Calculated properties

With r²SCAN+U, we obtain for the (0 1 0) face of wolframite-type manganese(II) molybdate a surface energy of 0.48 J/m2.
Calculations on KMgP (P4/nmm, No. 129) with full matrix elements in PBEsol, on HSE06's bands yield an electron mobility from full matrix elements of 210 cm²/(V s) and a hole mobility from full matrix elements of 12 cm²/(V s).
Calculations on the (1 1 1) face of lanthanum nickel dicarbide (Amm2, No. 38) (NM calculation) with r2SCAN yield a surface energy of 1.16 J/m2.
Calculations on CaZn2As2 (P-3m1, No. 164) with r²SCAN+rVV10 yield a density of 5.19 g/cm³, an energy above competing phases of -95 meV/atom and a cohesive energy of 3.14 eV/atom. As measured, it has a density of 5.06 g/cm³ (CaAl2Si2 type, X-ray density, X-ray diffraction).